Computed values

## stannite CuZn2GaSe4 [I-42m]
r²SCAN results
mean electron mass: 0.12 m_e

## BiPdSb [Pmn2₁]
r2SCAN+rVV10 results
calculated band gap: 0.0 eV

## BaSrMgSbP [Cmc21]
HSE06 results
calculated band gap: 1.2 eV

## Al₄GaRh [I4₁/amd]
r²SCAN results
mean Bader charge (Rh): -4.14 e
mean Bader charge (Ga): -2.41 e
mean Bader charge (Al): 1.64 e

## Al₅NbPd₄ [P4/mmm]
r²SCAN results
mean Bader charge (Nb): 0.06 e
mean Bader charge (Pd): -1.87 e
mean Bader charge (Al): 1.48 e

## Cl₈PdZn₂ [C2/m]
r2SCAN+rVV10 results
hole mass (along b): 1.4 m_e
hole mass (at 20° from [101]): 3.3 m_e
hole mass (at 21° from [10−1]): 6.9 m_e

## Ba2TcF8 [C2/m]
r²SCAN results
other spins edge below the valence band top: 1.63 eV
other spins edge above the conduction band bottom: 1.14 eV

## HO₃PSn [Cc]
HSE06 results
calculated band gap: 4.4 eV